Task: estimate the r2SCAN+rVV10 on rescaled rev-vdW-DF2 geometries result for outdiffusion of oxygen at the NiAl(100) surface with Al termination (1.5 O atoms/nm², from the lowest-energy site at a depth of 2.15–4.3 Å to the lowest-energy site within 2.15 Å below the surface) (remark: not checked against measurements).
Answer: overall classical barrier height (ZPE excluded) 0.08 eV

Q: What does ωB97M-V//r2SCAN+rVV10 give for the ligand transfer F* + BBr3 → Br* + BFBr2, which hands Br to a top Al atom (originally bonded to 6 F) on 6-coordinate surface site on α-AlF3(01-12) (periodic surface cell, 1.92 nm² in area) (remark: r2SCAN+rVV10 missed its lab check on barriers; a more strongly bound state lies off this path)?
A: The effective barrier including desorption, defined as the largest rise from any state to a later state is 1.05 eV.

Q: What does RPBE//r2SCAN+rVV10 give for the reaction O-H* + SnBr4 → O-SnBr3* + HBr (first ligand exchange) on hydroxylated β-Ga2O3(010) with a terminal-OH coverage of 5.8 per nm² and a bridging-OH coverage of 5.8 per nm² (slab model with a 1.37 nm² lateral cell) (remark: r2SCAN+rVV10 missed its lab check on barriers; a higher saddle may lie on the way; a lower path may exist; the path ends above the lowest product, and the step's own rise may be far lower)?
A: The energetic span of the reaction path, desorption included (largest rise from any state to a later one) is 1.66 eV.

Q: What does BEEF-vdW on rescaled rev-vdW-DF2 geometries give for outdiffusion of nitrogen at the ScSi(010) surface with Sc termination (axes c < a < b, the most weakly bound atom of an adsorbed layer of 10.3 N atoms/nm² (6 per cell), with the others left on the surface, from its most stable site up to 2.15 Å deep to that on the surface) (remark: not checked against measurements)?
A: The overall classical barrier height (ZPE excluded) is 1.28 eV.

Q: What does BEEF-vdW on rescaled rev-vdW-DF2 geometries give for upward diffusion of subsurface nitrogen at the Si/Ti-terminated (210) facet of TiSi (axes b < c < a, the most weakly bound atom of an adsorbed layer of 5.1 N atoms/nm² (5 per cell), with the others left on the surface, from its most stable site 2.15 to 4.3 Å deep to that up to 2.15 Å deep) (remark: not checked against measurements)?
A: The overall classical barrier height (ZPE excluded) is 1.04 eV.

Task: estimate the HSE06-D3(BJ)//r2SCAN+rVV10 result for the ligand transfer F* + HI → I* + HF, which hands I to a top In atom (originally bonded to 6 F) on InF3(01-12) surface (periodic surface cell, 1.17 nm² in area) (remark: r2SCAN+rVV10 missed its lab check on barriers; a more strongly bound state lies off this path).
Answer: effective barrier including desorption, defined as the largest rise from any state to a later state 0.41 eV

Task: estimate the r2SCAN+rVV10 result for the ligand transfer F* + CF3COOH → CF3COO* + HF, which hands CF3COO to a top Zn atom (originally bonded to 4 F and 1 O) on fluorinated wurtzite ZnO(10-10), with 11.9 F per nm² (1.34 nm² cell) (remark: this method missed its lab check on barriers; a lower path may exist; the barrier may be largely the molecule's release from another site; the product has a lower form; the saddle may be that of another motion; the surface is metastable, as it has a lower form).
Answer: effective barrier including desorption, defined as the largest rise from any state to a later state 1.05 eV

Task: estimate the r2SCAN+rVV10 on rescaled rev-vdW-DF2 geometries result for outward diffusion of N at the Al-terminated Al3Ti(110) surface (1.4 N atoms/nm², from its most stable site up to 2.15 Å deep to that on the surface) (remark: not checked against measurements).
Answer: overall classical barrier height (ZPE excluded) 1.08 eV

Q: What does RPBE//r2SCAN+rVV10 give for the reaction O-H* + Ta(OEt)5 → O-Ta(OEt)4* + EtOH (first ligand exchange) on (101) surface of α-cristobalite SiO2 with 4.9 Q³ silanols per nm² (simulation box cross-sectional area: 1.63 nm2) (remark: r2SCAN+rVV10 missed its lab check on barriers; the path ends above the lowest product, and the step's own rise may be far lower)?
A: The overall barrier for reaction and desorption, taken as the largest uphill energy difference from any earlier to any later state is 0.49 eV.

Task: estimate the RPBE//r2SCAN+rVV10 result for the ligand transfer F* + Ga(CH3)3 → CH3* + GaF(CH3)2, which hands CH3 to a top Hf atom (originally bonded to 6 F) on amorphous-state HfF4 (periodic surface cell, 1.39 nm² in area) (remark: r2SCAN+rVV10 missed its lab check on barriers; a higher saddle may lie on the way; a more strongly bound state lies off this path; one site of one small amorphous model).
Answer: effective barrier including desorption, defined as the largest rise from any state to a later state 0.84 eV

Q: What does BEEF-vdW on rescaled rev-vdW-DF2 geometries give for O migration (inward) at IrSi(011) (Si termination) (a, b, c labelled so that b < a < c, most weakly bound adatom of the O layer at 10.2 atoms per square nanometre (8 per cell), all other adatoms left adsorbed, from the lowest-energy site on the surface to the lowest-energy site no deeper than 2.15 Å) (remark: not checked against measurements; the layer reconstructs the surface, and other reconstructions may be lower; a whole plane shifted sideways, so it may depend on the slab's size; the highest saddle may be that of a move along the surface; the saddle leads to a state with a displaced host atom)?
A: The overall classical barrier height (ZPE excluded) is 2.68 eV.

Task: estimate the rev-vdW-DF2 result for near-surface O migration away from the bulk at stepped Rh(211) (most weakly bound atom of a 5.6 atoms/nm² O adlayer (4 per cell), the rest remaining adsorbed, from its most stable site at a depth of 2.15–4.3 Å to its most stable subsurface site within 2.15 Å of the surface) (remark: not checked against measurements).
Answer: overall classical barrier height (ZPE excluded) 1.14 eV, zero-point energy correction to the barrier -0.04 eV and attempt frequency at 300 °C 9.7e+12 s⁻¹

Q: What does rev-vdW-DF2 give for upward diffusion of subsurface oxygen at the Al/Ru-terminated (110) facet of RuAl (adsorbate density 5.3 O nm⁻² (4/cell), subsurface-to-surface path of the weakest-bound atom between its lowest-energy sites, initial depth up to 2.15 Å, remaining adsorbates on the surface) (remark: not checked against measurements)?
A: The overall classical barrier height (ZPE excluded) is 0.04 eV, the zero-point energy correction to the barrier is -0.01 eV and the attempt frequency at 300 °C is 4.9e+12 s⁻¹.

Q: What does HSE06-D3(BJ)//r2SCAN+rVV10 give for the ligand transfer F* + SnCl4 → Cl* + SnFCl3, which hands Cl to a top Hf atom (originally bonded to 5 F and 3 O) on fluorinated monoclinic HfO2(-111), with 18.3 F per nm² (1.31 nm² cell) (remark: r2SCAN+rVV10 missed its lab check on barriers; a higher saddle may lie on the way; a lower path may exist; a more strongly bound state lies off this path; the saddle may be that of another motion; the starting site has a lower form; the surface is metastable, as it has a lower form)?
A: The effective barrier including desorption, defined as the largest rise from any state to a later state is 1.40 eV.

Q: What does HSE06-D3(BJ)//r2SCAN+rVV10 give for the ligand transfer F* + SiCl2(CH3)2 → Cl* + SiFCl(CH3)2, which hands Cl to the added Ga atom (originally bonded to 6 F) on GaF3(01-12) slab with one more GaF3 unit (periodic surface cell, 2.01 nm² in area) (remark: r2SCAN+rVV10 missed its lab check on barriers; a bond has opened before the start, over an unknown barrier; a higher saddle may lie on the way; a more strongly bound state lies off this path; includes a rearrangement after desorption; the barrier may be largely the molecule's release from another site)?
A: The effective barrier including desorption, defined as the largest rise from any state to a later state is 1.19 eV.

Task: estimate the RPBE on rescaled rev-vdW-DF2 geometries result for N diffusion toward the surface at the Si-terminated (021) face of C49-phase TiSi2 (axes a < c < b, the most weakly bound atom of an adsorbed layer of 9.8 N atoms/nm² (8 per cell), with the others left on the surface, from its most stable site up to 2.37 Å deep to that on the surface) (remark: not checked against measurements; the real surface would probably be partly covered by its own adatoms; the layer reconstructs the surface, and other reconstructions may be lower; a whole plane shifted sideways, so it may depend on the slab's size; a lower route may have been missed; the highest saddle may be that of a move along the surface).
Answer: overall classical barrier height (ZPE excluded) 0.69 eV

Task: estimate the RPBE on rescaled rev-vdW-DF2 geometries result for F diffusion into the Ni/Si-terminated NiSi(010) surface (axis setting b < a < c, 1.7 F atoms nm⁻², from the most stable adsorption site to that in the 0–2.15 Å depth window) (remark: not checked against measurements; the saddle leads to a state with a displaced host atom).
Answer: overall classical barrier height (ZPE excluded) 4.05 eV

Task: estimate the RPBE//r2SCAN+rVV10 result for the reaction O-H* + Zr(NMe2)4 → O-Zr(NMe2)3* + HNMe2 (first ligand exchange) on hydroxylated monoclinic ZrO2(-111), with 4.5 bridging OH per nm² (1.33 nm² cell) (remark: r2SCAN+rVV10 missed its lab check on barriers; a higher saddle may lie on the way; a lower path may exist; the path ends above the lowest product, and the step's own rise may be far lower).
Answer: energetic span of the reaction path, desorption included (largest rise from any state to a later one) 1.14 eV

Task: estimate the ωB97M-V//r2SCAN+rVV10 result for the etch step *Y + *OH + HF(g) + H2O(g) → *Y-F + H2O(g) + H2O(g) (HF turning OH into H2O, with H2O as the proton's relay) on hydroxylated bixbyite Y2O3(111), with 3.1 bridging OH per nm² (periodic surface cell, 1.94 nm² in area) (remark: not checked against measurements; a higher saddle may lie on the way; a lower path may exist).
Answer: effective barrier including desorption, defined as the largest rise from any state to a later state 1.75 eV